Computed values

| Compound | Space group | System | Theory | Remark | Result |
|---|---|---|---|---|---|
| the gas-phase dissociative electron attachment e⁻ + HiPr-fmd → (CH3)2CHNCHNH + iPr⁻ | - | parent molecule: N,N'-diisopropylformamidine | CCSD(T)//ωB97X-D3(BJ) | not checked against measurements | thermochemical threshold Eth(0 K) 3.69 eV |
| V_O+H complex in a-InGeO with In:Ge = 5:1 | - | site average, EF at the conduction-band edge, referenced to ½O2 and ½H2 | HSE06 hybrid DFT | a learned potential made the glass; not checked against measurements; some of its traps are shallow in r2SCAN, and may ionise in a larger cell | charged-state formation energy (q = -1) 4.49 eV |
| fluorinated monoclinic HfO2(001) surface with 7.6 bridging F atoms per nm² | - | N atom (bonded to 2 C and Hf, and to Hf of the surface; one of 2 alike) of intact adsorbed HfCp(NMe2)3, adsorbed at an areal density of 0.95/nm² | r²SCAN ΔSCF on r²SCAN+rVV10 geometries | its lab check passed, but had no case like this; one of several forms of this termination; the surface is metastable, as it has a lower form | N 1s binding energy (referenced to the vacuum level of the adsorbate-free surface, calibrated to one measured line) 403.42 eV |
| elementary step H2* → 2H* on Mo(321) in the presence of 1.8 C6H6* per nm² | - | 1.67 nm² of surface per periodic cell | rev-vdW-DF2 | - | H···H distance in the TS, breaking bond 1.06 Å; ν‡ (magnitude of the imaginary frequency, fixed slab) 651 1/cm; Bader charge on the adsorbate in the transition state (net) -0.34 e |
| zinc-blende GeSi | F-43m | Ca on Si's site, ordered model, charge -2, Ca relaxed off the site | HSE06 (partly with r²SCAN force constants) + T-matrix | not checked against measurements; from a small supercell, whose images affect the defect strongly; the real, disordered material conducts heat much less well | lowest resonance frequency of phonon scattering from scattering phase shifts, sharp and broad resonances alike 1.9 THz |
| β-Si3N4(0001) with 6.0 NH2 and 6.0 NH per nm² | - | etch step (*N)2(*NH)SiF + HF(g) + iPrOH(g) → (*N)2SiF2···*NH2 + CH3(CH(CH3)(OH))(g) (HF adding across the Si-N back bond (to *NH), with iPrOH as the proton's relay), 1.50 nm² cell | transition-state theory on rev-vdW-DF2//r²SCAN+rVV10 | r2SCAN+rVV10 missed its lab check on barriers; the products lie above the transition state | lg(k/s⁻¹) at 25 °C, reactant already adsorbed -6.4; lg(k/s⁻¹) at 250 °C, reactant already adsorbed 1.7; lg(k/s⁻¹) at 600 °C, reactant already adsorbed 6.0 |
| amorphous In-Ga-Zn oxide (In:Ga:Zn = 2:3:1) | - | O atom (bonded to 2 In and 2 Zn; 3.97 Å from the defect) at an O vacancy (charge 0; the missing O was bonded to 2 In, 1 Ga and 1 Zn; nearest metals In at 1.9 Å, Ga at 2.2 Å, Zn at 2.4 Å, In at 2.8 Å and Ga at 3.5 Å) | LAK on r²SCAN geometries | such values missed their lab check; a learned potential made the glass | ¹⁷O C_Q 2.06 MHz |
| surface step SiHOC(CF3)(CHC(CF3)(O))* → SiOC(CF3)(CHC(CF3)(O))* + H* on the Cu(111) surface | - | - | r²SCAN+rVV10//rev-vdW-DF2 | not checked against measurements | ΔE of reaction with adsorbates at infinite separation 0.21 eV |
| amorphous 1:3:6 indium-gallium-zinc oxide | - | O atom (bonded to 3 Zn; 3.11 Å from the defect) at an O vacancy holding one H (charge -1; as H on metal; the missing O was bonded to 2 Ga and 1 Zn; nearest metals Ga at 1.7 Å, Zn at 1.9 Å, Ga at 2.5 Å, Zn at 3.2 Å and Ga at 3.3 Å) | HSE06 on r²SCAN geometries | such values missed their lab check; a learned potential made the glass; it may ionize in a larger cell; metals trap two of the electrons, and in HSE06 such forms are almost never as stable as charge +1 | ¹⁷O C_Q 4.71 MHz |
| amorphous oxide of In and Ga in the atomic ratio 2:1 | - | In atom (bonded to 5 O; to 6 O without the defect; 2.66 Å from the defect) at an O vacancy (charge +2; the missing O was bonded to 4 In; nearest metals In at 2.3 Å, In at 2.3 Å, In at 2.5 Å, In at 2.7 Å and Ga at 3.8 Å) | r2SCAN meta-GGA | such values missed their lab check, which had only other elements; a learned potential made the glass | ¹¹⁵In quadrupolar coupling constant C_Q 397 MHz; quadrupole asymmetry parameter η 0.22 |
| aqueous [Bi(NO3)(OH)(H2O)5]⁺ | - | distorted pentagonal bipyramidal, singlet, ligand bound by 1 O; ligand, in any protonation state: nitrate | B3LYP-D4/C-PCM with no outer waters | - | highest vibrational wavenumber in the harmonic approximation 3822 1/cm |
| diamond cubic Si | Fd-3m | C on Si's site next to Te on Si's site, in its lowest form at each charge | HSE06 hybrid DFT | - | lowest eigenvalue of the elastic dipole tensor in charge state +1, with the Fermi level at the VBM (positive for lattice expansion) -9.0 eV; second-largest principal value of the elastic dipole tensor Pij at q = +1 with the Fermi level at the valence band edge (positive sign for expansion) -9.0 eV; most positive principal value of the elastic dipole tensor for charge state +1, Fermi level pinned at the VBM (positive for an expansive defect) 6.9 eV |